DFT results

zinc blende gallium arsenide [F4̄3m], defect pair of Mg on the Ga site and an As monovacancy, lowest-energy structure taken separately for each charge by HSE06 (remark: a charge isn't stable at this strain) → change in charged-state formation energy at EF = VBM, q = -1, hydrostatic ΔV/V = +1.5% 101 meV, ΔEf at +2% biaxial strain in the (001) plane, lowest-energy defect orientation, q = -1, EF = E_VBM -82 meV, ΔE_form (+1% strain, uniaxial stress ∥ [110], q = -1, EF at VBM, most stable orientation) -43 meV